{"compound": "amorphous 1:4:1 indium-gallium-zinc oxide", "system": "O atom (of a hydroxyl; neighbours Ga at 1.87 Å (which has 4 O), Ga at 2.15 Å (5 O), In at 2.34 Å (6 O); H at 0.995 Å; 1.0 Å from the defect) at interstitial H (charge +1; as a hydroxyl; nearest metals Ga at 2.2 Å, Zn at 2.4 Å, Ga at 2.7 Å, In at 2.8 Å and In at 2.9 Å)", "method": "LAK with a full core hole on r2SCAN geometries", "remark": "such values missed their lab check; a learned potential made the glass", "shift of the onset of the O K-edge absorption (relative to the same atom without the defect) [eV]": 2.03, "shift of the centroid of the O K-edge absorption (relative to the same atom without the defect) [eV]": 1.00}
{"compound": "alpha-cristobalite SiO₂(101) with mixed OSiMe3/OH termination (2.4 and 2.4 groups/nm², respectively)", "system": "band of the bend of OH bonded to Si (mixed with the rock of CH3 bonded to Si; 2 modes per cell), cell area 1.6 nm²", "method": "rev-vdW-DF2", "remark": "not checked against measurements; one of several forms of this termination; less sure, as it couples to atoms that were held", "infrared intensity (per cell, field normal to the surface) [km/mol]": 11}
{"compound": "Σ17 (410)[001] symmetric tilt grain boundary in fcc Cu", "system": "0 K tensile test normal to the GB at fixed cross section, bicrystal model with 54 sites, 3.6 Å smallest width and 12 Å GB spacing, plane waves up to 450 eV, elongation relative to the clean bicrystal, tension positive", "method": "PBEsol", "remark": "not fully relaxed", "normal stress (at 15% strain) [GPa]": 11.0}
{"compound": "a single Ag adatom at a B step (with a triangular microfacet) of Ir(111)", "method": "transition-state theory on r2SCAN+rVV10", "remark": "this method missed its lab check on barriers; the program warned about an electronic state", "rate per path of hopping along the step's foot (25 °C) [s⁻¹]": 180000, "rate per path of hopping along the step's foot (100 °C) [s⁻¹]": 4.7e+06, "rate per path of hopping along the step's foot (250 °C) [s⁻¹]": 1.8e+08, "rate per path of hopping along the step's foot (400 °C) [s⁻¹]": 1.4e+09}
{"compound": "gas-phase formation of WH₃(O)Cl and SiH₃Cl from WH₂(O)Cl₂ and SiH₄ via ligand exchange", "method": "CCSD(T)//ωB97X-D3(BJ)", "remark": "not checked against measurements", "reaction enthalpy at 298 K [kJ/mol]": 14.5}
{"compound": "amorphous 1:1:2 indium-gallium-zinc oxide", "system": "O atom (bonded to 1 In, 1 Ga and 1 Zn; to 1 In, 1 Ga and 2 Zn without the defect; 2.54 Å from the defect) at an O vacancy (charge 0; the missing O was bonded to 2 In, 1 Ga and 1 Zn; nearest metals Ga at 1.6 Å, In at 1.9 Å, Zn at 2.3 Å, In at 2.7 Å and Ga at 3.0 Å)", "method": "r2SCAN", "remark": "not checked against measurements; a learned potential made the glass; includes a lasting rearrangement of the glass; with the core hole its sign may differ", "initial-state O 1s binding-energy shift (relative to its element's mean in the defect-free film) [eV]": 0.22, "initial-state O 1s binding-energy shift (relative to the same atom without the defect) [eV]": -0.09}
{"compound": "amorphous 1:2:1 indium-gallium-zinc oxide", "system": "O atom (bonded to 1 In, 1 Ga and 1 Zn; 3.72 Å from the defect) at an O vacancy holding one H (charge +1; as H on metal; the missing O was bonded to 1 In and 2 Ga; nearest metals Ga at 1.6 Å, Ga at 2.8 Å, In at 2.8 Å, In at 2.9 Å and Zn at 3.2 Å)", "method": "HSE06 on r2SCAN geometries", "remark": "such values missed their lab check; a learned potential made the glass", "quadrupole coupling C_Q of ¹⁷O [MHz]": 5.04}
{"compound": "gas-phase protonolysis TS for TaH₂I₃ + H₂ → TaH₃I₂ + HI", "system": "reaction path with 2S+1 = 1", "method": "ωB97X-D3(BJ)", "Ta-I distance (breaking bond) [Å]": 3.00, "Ta-I Mayer bond order (breaking bond)": 0.44, "H-H distance (breaking bond) [Å]": 1.62, "H-H Mayer bond order (breaking bond)": 0.04, "Ta-H distance (forming bond) [Å]": 1.77, "Ta-H Mayer bond order (forming bond)": 0.89}
{"compound": "hexagonal cadmium monosulfide", "system": "Li interstitial", "method": "DD-RSH-CAM", "remark": "a lower state may be missing; this method missed its lab check", "highest stable charge [e]": 1, "lowest stable charge [e]": 0.00}
{"compound": "O vacancy near the o-HfO₂(100)/a-SiO₂ interface", "system": "1.8 Å inside o-HfO₂ from interface #2, site with 3 Hf neighbours", "method": "TASK", "remark": "one site in one model; not converged with the cell's size; the same calculation in HSE06 missed its lab check", "effective correlation energy U (charge +1) [eV]": 0.08, "effective correlation energy U (charge 0) [eV]": 1.18, "effective correlation energy U (charge -1) [eV]": -0.36}
{"compound": "rutile titanium(IV) oxide", "space_group": "P4₂/mnm", "system": "Ga atom occupying a Ti lattice site next to an O-site vacancy, charge +2, spin 1/2, about C1 symmetry, nucleus: O with 2 Ti at 1.91 to 2.00 Å and 1 Ga at 1.96 Å, 2.67 Å from the atom with the most spin", "method": "HSE06", "net p spin on the atom (in its PAW sphere) [electrons]": 0.020}
{"compound": "the reaction SiBrN(CH3)2* → SiN(CH3)2* + Br* on Mo/Si-terminated tetragonal MoSi2(110)", "method": "optB88-vdW//rev-vdW-DF2", "remark": "not checked against measurements", "reaction energy (each species adsorbed separately) [eV]": -0.18}
{"compound": "ordered In₀.₂₅Al₀.₇₅P", "space_group": "P4̄3m", "system": "Pt atom occupying an Al lattice site, ordered phase of the alloy", "method": "DD-RSH-CAM", "distance from the Pt atom to its nearest neighbour, P (charge -2) [Å]": 2.36, "displacement of the Pt atom from the lattice site (charge -2) [Å]": 0.02}
{"compound": "H-covered 4H-SiC(0001̄) face (H:C = 1:1 in the top layer) after 6.1 H per nm² are replaced by Br", "system": "0.98 nm² surface cell", "method": "r2SCAN+rVV10", "remark": "on the hexagonally stacked one of this polytype's two terraces; this method missed its lab check on level shifts", "shift of the vacuum level from the unmodified surface (against the potential deep in the slab) [eV]": 1.68}
{"compound": "transition state of the gas-phase abstraction Ir(EtCp)(CO)2 + O → Ir(cyclo[C(CHCH3)CHCHCHCH])(CO)2 + OH", "system": "S = 1 pathway", "method": "ωB97X-D3(BJ)", "C-H distance (breaking bond) [Å]": 1.29, "C-H Mayer bond order (breaking bond)": 0.54, "O-H distance (forming bond) [Å]": 1.22, "O-H Mayer bond order (forming bond)": 0.46}
{"compound": "single Cu atom adsorbed on monolayer 1T-HfSe₂", "method": "transition-state theory on rev-vdW-DF2 with r2SCAN+rVV10's prefactor", "remark": "the same calculation in r2SCAN+rVV10 missed its lab check on barriers", "rate per path of hopping in the easiest direction (25 °C) [s⁻¹]": 2800, "rate per path of hopping in the easiest direction (100 °C) [s⁻¹]": 190000, "rate per path of hopping in the easiest direction (250 °C) [s⁻¹]": 2.2e+07, "rate per path of hopping in the easiest direction (400 °C) [s⁻¹]": 3.1e+08}